First-principles data

When Cl trapped at a vacancy of Cu in CuAl2 (I4/mcm) (Cl next to 4 Al and 2 Cu, one Al atom moved from its own site to a site of Cu) is calculated with r²SCAN (remark: not checked against measurements), the binding energy Eb between the vacancy and the Cl interstitial (zero-point vibrations omitted, positive if binding is favourable) is 0.73 eV and the interstitial Cl–vacancy binding energy including zero-point energy (positive = attractive) is 0.73 eV.
We ran rev-vdW-DF2 on the band of the umbrella of SiH3 bonded to Si (2 modes per cell) at the reacting site after the step Si2H6(g) → SiH3* + SiH3* (at the two atoms of one dimer (bare Si and bare Si)) on otherwise H-terminated Si0.5Ge0.5(001)-(2×1) (simulation cell of 2.5 nm²) (remark: not checked against measurements; the product may have lower forms) and found that its infrared intensity I⊥ (per cell, field perpendicular to the surface plane) is 190 km/mol.
When an O atom (bonded to 2 In and 2 Zn; 2.44 Å from the defect) at an O vacancy (charge +2; the missing O was bonded to 2 In, 1 Ga and 1 Zn; nearest metals Zn at 2.2 Å, In at 2.5 Å, In at 2.6 Å, Ga at 3.0 Å and Ga at 3.3 Å) in low-density a-InGaZnO4 model with ρ = 5.53 g·cm⁻³ is calculated with LAK on r²SCAN geometries (remark: such values missed their lab check; a learned potential made the glass; includes a lasting rearrangement of the glass), the ¹⁷O QCC (C_Q) is 2.59 MHz.
When an O vacancy in amorphous In-Ga-Zn oxide (In:Ga:Zn = 4:2:3) (23 sampled sites that can trap electrons, Fermi level at the conduction band minimum) is calculated with HSE06 (remark: a learned potential made the glass; not checked against measurements), the share of sites most stable in charge state +2 is 70 % and the share of sites most stable in charge state 0 is 30 %.
We ran r²SCAN+SOC on Tl (Im-3m) (r2SCAN structure) (remark: the lattice has imaginary phonons at 295 K in one or more functionals) and found that its average Fermi velocity is 13.3 ×10⁵ m/s.
When BaNi2P4 (I4/mmm) (r2SCAN structure) is calculated with LAK + Boltzmann transport with a constant mean free path (remark: the same calculation in r2SCAN missed its lab check), the apparent carrier density 1/(e·abs(⟨RH⟩)) at 295 K is 1.28 ×10²² cm⁻³ and the Hall mobility per nm of mean free path at 295 K is 2.52 cm²/Vs.
We ran RPBE//PBE0-D3(BJ) on the gas-phase reaction Mo(PhEt)2 → Mo(cyclo[C(CH2)CHCHCHCHCH])(PhEt) + CH3 (PhEt: ethylbenzene) (remark: not checked against measurements) and found that its enthalpy of reaction at 298 K is 267.8 kJ mol⁻¹.
We ran PBEsol + defect scattering theory on Pd on W's site in W (Im-3m) and found that its residual resistivity increase per at.% of defects, dilute limit is 8.72 μΩ cm per at.%.
We ran ωB97M-V//r²SCAN+rVV10 on SiCl4 on the bare (001) surface of anatase TiO2 (coverage 0.78 per nm², reacted: split into SiCl3 (on O and Ti) and Cl (on Ti), 1 Si-Cl bond opened) (remark: not checked against measurements; the real surface's reconstruction is left out; other products may be lower) and found that its energy of reactive adsorption from the gas phase, negative for exothermic adsorption is -2.78 eV.
We ran LAK + Boltzmann transport with a constant mean free path on LuZn3 (#62) (r2SCAN-optimized geometry with lattice parameters b < a < c) (remark: the same calculation in r2SCAN missed its lab check; a component's sign depends on the scattering that is assumed) and found that its ordinary low-field Hall coefficient RH for B ∥ a at 295 K (negative for electrons) is 2.79 ×10⁻¹⁰ m³/C, its low-field Hall coefficient R0 for H ∥ b at T = 295 K is -0.273 ×10⁻¹⁰ m³/C, its RH (ordinary, B → 0, B ∥ c, T = 295 K, negative if electron-like) is 6.19 ×10⁻¹⁰ m³/C and its ordinary Hall coefficient R0 in the weak-field limit at 295 K, averaged over directions (negative for electron-like carriers) is 2.90 ×10⁻¹⁰ m³/C.
When the reaction NH3* → NH2* + H* on Ru(0001) precovered with 1.3 dmpd per nm² (1.59 nm² cell, dmpd: 2,4-dimethylpentadienyl) is calculated with harmonic transition-state theory on optB88-vdW//rev-vdW-DF2 (remark: the same calculation in rev-vdW-DF2 missed its lab check on clean surfaces' barriers), the log10 k_fwd (s⁻¹) at 200 °C is 2.8, the log10 k_fwd (s⁻¹) at 300 °C is 4.6, the log10 k_fwd (s⁻¹) at 400 °C is 5.8 and the log10 of the reverse reaction rate per site in s⁻¹ at unit coverages and 300 °C is 2.1.
We ran r²SCAN molecular dynamics on one impact of a neutral 35 eV Ar atom on clean Si(100)-p(2×2) with buckled dimers (at normal incidence, aiming point 0.1 Å from the highest Si atom, line of incidence 0.10 Å from surface Si and 1.82 Å from Si at a depth of 1.4 Å, substrate at 0 K, depths relative to the highest substrate atom, positive into the substrate) (remark: one trajectory, not a mean) and found that its instantaneous separation r between the projectile and its nearest neighbour at 1 fs is 3.78 Å, its instantaneous separation r between the projectile and its nearest neighbour at 6 fs is 3.13 Å, its instantaneous separation r between the projectile and its nearest neighbour at 11 fs is 2.49 Å, its instantaneous separation r between the projectile and its nearest neighbour at 16.2 fs is 1.87 Å, its instantaneous separation r between the projectile and its nearest neighbour at 22 fs is 1.44 Å and its instantaneous separation r between the projectile and its nearest neighbour at 42 fs is 2.81 Å.